Calculated properties

formula	symmetry	case	functional	remark	result
NiSi	Pnma	Fe on Si's site	DFT (PBEsol)	not checked against measurements	formation energy relative to the most stable Fe site in the extreme Ni-rich limit, where a native defect has zero formation energy 0.63 eV; formation energy relative to the most stable Fe site in the extreme Si-rich limit, where a native defect has zero formation energy 4.75 eV; formation energy relative to the most stable Fe site, at the midpoint of the chemical potential range 2.69 eV
RuAl	Pm-3m	Fe on Ru's site	RPBE	not checked against measurements	formation energy relative to the most stable Fe site in the extreme Ru-rich limit, where a native defect has zero formation energy 1.26 eV; formation energy relative to the most stable Fe site in the extreme Al-rich limit, where a native defect has zero formation energy 0.00 eV; formation energy relative to the most stable Fe site, at the midpoint of the chemical potential range 0.22 eV